Simulation summary

| Formula | Case | Theory | Remark | Areal density of N(film)–Zr(electrode) contacts [per nm²] | Minimum d(N–Zr) across the interface (film N, electrode Zr) [Å] | Average contact length d_avg from nitrogen in the film to zirconium in the electrode [Å] | Areal density of Al(film)–Zr(electrode) contacts [per nm²] | Minimum d(Al–Zr) across the interface (film Al, electrode Zr) [Å] | Average contact length d_avg from aluminum in the film to zirconium in the electrode [Å] |
|---|---|---|---|---|---|---|---|---|---|
| WZ Al0.75Sc0.25N(0001) between (0001)-oriented zirconium plates with no voltage across them | 8 cation planes thick, ordered alloy with zigzag chains of the rarer cation, hcp Zr strained to fit the film, single domain, at the interface that the polarization points away from | r²SCAN+rVV10 | not checked against measurements; an interface reacted | 50.2 | 2.22 | 2.32 | 25.1 | 2.83 | 2.91 |